Computed values

Within PBEsol, the step along [010] on the Al-ended (100) surface of NiAl (Pm-3m) (unreconstructed, one layer high, from the vicinal (401) surface with terraces 11.4 Å wide, second lowest-energy edge termination in PBEsol at midway chemical potentials, whose least coordinated atom is Al with 6 neighbours, with 0.5 more Al atoms per period than the crystal and its terraces would have) (remark: such dipoles came out smaller than the few measured ones) is found to have a step-induced dipole moment μ per edge repeat (μ > 0 lowers the work function) of -0.086 D.

Within PBEsol ΔSCF on r²SCAN+rVV10 geometries, a Ru atom (in C8H8O2Ru; bonded to 6 C, and to N of the surface) of the adsorbed product of the step Ru(chd)(CO)3 → Ru(chd)(CO)2* + CO (chd = 1,3-cyclohexadiene) on β-Si3N4(0001) surface with 6.0 NH2 and 6.0 NH groups per nm² (surface coverage 0.67 nm⁻²) (remark: its lab check passed, but had no case like this; its calibration, in a metal, may not carry over; the product may have lower forms; less sure for a transition metal in a compound) is found to have a Ru 3d5/2 core-level binding energy (CLBE, from the surface's pre-adsorption vacuum level, aligned to one measured peak) of 284.81 eV.

The etch step (*AsF)(*F)GaF2 → the surface without it + GaF3(g) (GaF3 leaving; once the site has reacted with 3 F2) on bare (110) facet of GaAs (surface area of 1.35 nm² per cell) was studied in rev-vdW-DF2//r²SCAN+rVV10 (remark: not checked against measurements), where its reaction energy to the separated products equals 1.22 eV.

Within HSE06//r²SCAN+rVV10, initially bare Si0.5Ge0.5(100), with buckled dimers (p(2×2)), after adsorbing 0.8 HF per nm² (surface area of 1.23 nm² per cell) (remark: one random arrangement of the alloy; r2SCAN+rVV10 missed its lab check on level shifts) is found to have a modification-induced vacuum level shift, measured against the potential deep inside the slab of 0.12 eV.

Phosphorus substituting for silicon at a (0001) quadruple Shockley-type stacking fault, (4,4) in Zhdanov notation, in CSi (P6_3mc) (4H polytype, Zhdanov notation read towards the Si face, charge state +1) was studied in PBEsol on rescaled r²SCAN geometries (VASP) (remark: not checked against measurements; uncertain by about 0.01 eV from the potential step across the fault), where its energy change on moving the guest from a bulk cubic site on its lower-energy side of the polar fault to the site nearest the fault plane (negative if bound) equals 0.171 eV and its energy change on moving the guest from a bulk cubic site on its lower-energy side of the polar fault to the lowest-energy site near the fault (negative if bound) equals 0.098 eV.

Within r²SCAN-D4//ωB97X-D3(BJ), the gas-phase ion-pair dissociation e⁻ + BBr2I → BBrI⁺ + Br⁻ + e⁻ (remark: not checked against measurements) is found to have a minimum energy thermochemically required for the reaction at 0 K of 7.82 eV.

Within rev-vdW-DF2, RuO2 adsorbed on CO-precovered Ru(0001) with 3.9 CO per nm² (in-plane cell area 1.02 nm²) is found to have a net adsorbate charge (Bader partitioning of the electron density) of -0.83 e, a Δφ on adsorption of 0.03 eV and a wavenumber of the stiffest harmonic adsorbate mode of 623 cm^-1.

Within scalar-relativistic LDA, the Zr + Re system (two neutral atoms in free space) (most stable electronic state found, E = 0 for the dissociated atoms) (remark: not checked against measurements; lacks spin-orbit coupling, which matters here) is found to have a V(r = 1.1 Å) of 127.5 eV, a V(r = 1.2 Å) of 74.63 eV, a V(r = 1.3 Å) of 41.97 eV, a V(r = 1.4 Å) of 21.68 eV, a V(r = 1.5 Å) of 9.233 eV and a V(r = 1.6 Å) of 1.827 eV.

Within DD-r²SCAN, Tc on Ga's site in InGaZnO4 (P2/m) (with its cations ordered, net spin 1 μB at charge +3 and 2 μB at charge +2) is found to have an E(+3/+2) - E_VBM of 0.67 eV and an E_CBM - E(+3/+2) of 3.41 eV.

The reaction [C4H9S]* + MoO2Cl2 → Cl* + [C4H9S]MoO2Cl at a full inhibitor layer of butanethiol (bound by BuSH + OH* → C4H9S* + H2O; 3.3 per nm²), less one molecule per cell, on amorphous HfO2 with 6.7 OH per nm² (1.19 nm² cell) was studied in r²SCAN+rVV10 (remark: not checked against measurements; from a constrained structure, not a true saddle; one patch of a glass that a learned potential made; the constraint may raise the top), where its transition-state energy relative to the separated reactants equals -0.83 eV and its transition-state energy relative to the adsorbed state equals 0.35 eV.

Within scalar-relativistic ωB97M-V, an isolated pair of neutral Ag and Tl atoms (lowest electronic state found, classical scattering by the repulsive part of the potential, by centre-of-mass energy) (remark: not checked against measurements) is found to have a diffusion cross-section Q⁽¹⁾ at E = 100 eV of 5.83 Å², a diffusion cross-section Q⁽¹⁾ at E = 300 eV of 3.81 Å², a diffusion cross-section Q⁽¹⁾ at E = 1000 eV of 2.18 Å² and a diffusion cross-section Q⁽¹⁾ at E = 3000 eV of 1.22 Å².

The ligand transfer F* + BCl3 → Cl* + BFCl2, which hands Cl to a top Zr atom (originally bonded to 5 F and 3 O) on fluorinated monoclinic ZrO2(-111), with 18.0 F per nm² (1.33 nm² cell) was studied in r²SCAN+rVV10 (remark: not checked against measurements; the starting site has a lower form; the surface is metastable, as it has a lower form), where its energy of adsorption before the reaction step (negative if bound) equals -0.44 eV, its ΔE (separated reactants → separated products) equals -0.20 eV and its energy change from the separated reactants to the products as adsorbed, desorption not included equals -0.05 eV.

Al on Zr's site next to interstitial H in HfZrO4 (Pc) (polar orthorhombic phase, Hf and Zr in alternate (001) planes, charge -2, C1 symmetry, local vibrational mode: the highest of 3) was studied in r²SCAN, where its change in harmonic wavenumber upon deuteration at the defect's H site equals -433.8 cm^-1 and its harmonic isotopic frequency ratio ω_H/ω_D (D substituted for the H atom of the defect) equals 1.397.

Within DD-r²SCAN, the Vac_Ga defect in beta-Ga2O3 (Ga site, CN = 4 (O), d_avg = 1.84 Å, M = 2 μB (q = -1), 1 μB (q = -2), metastable at q = -1) (remark: one charge is never the lowest (negative U); from an extrapolated curve; such barriers missed their lab check, and real ones can be far lower) is found to have a classical electron capture barrier at charge -1 from the configuration coordinate diagram of 0.53 eV.

Within r²SCAN+SOC + Boltzmann transport with a constant mean free path, orthorhombic BaNi2P4 (r2SCAN-relaxed structure, a < b < c) (remark: the same calculation in r2SCAN missed its lab check) is found to have an apparent Hall density at T = 295 K based on the magnitude of the average R_H of 1.42 ×10²² cm⁻³ and a Hall mobility per nm of mean free path at 295 K of 1.92 cm² V⁻¹ s⁻¹.

Within PBE0-D3(BJ), the gas-phase reaction SiH3Me + H2O → SiH3(OH) + CH4 is found to have a magnitude of the imaginary frequency at the transition state of 1331 cm^-1, a breaking O-H bond length in the transition state of 1.175 Å, a breaking Si-C bond length in the transition state of 2.205 Å, a forming C-H bond length in the transition state of 1.424 Å and a forming Si-O bond length in the transition state of 1.892 Å.